Calculated properties

| formula | symmetry | case | method | result |
|---|---|---|---|---|
| (110) tetragonal AgInSe2 surface | - | 13.1 Å slab | PBEsol | ionisation energy 5.52 eV |
| (010) CsRbAu2Se2 surface | Amm2 | 14.3 Å slab | PBE | mean NN distance 2.822 Å; film thickness t from the outermost nuclear positions 11.28 Å; minimum nearest-neighbour distance 2.450 Å |
| HfNbSiGeO8 | I-4m2 | oxygen-site nitrogen (next to 1 Si), 4.17% N doping | vdW-DF-C09 | density of electronic states g(E) within roughly 0.4 eV on either side of the Fermi level 0.234 states/eV per atom |
| LaB6 | Pm-3m | - | r2SCAN | density of electronic states g(E) within roughly 0.4 eV on either side of the Fermi level 0.127 states/eV per atom |